{"formula": "orthorhombic CoCl2 (cobaltous chloride)", "sg": "Cmce", "xc": "GGA-PBE", "net magnetization [Bohr magnetons per atom]": 0.0}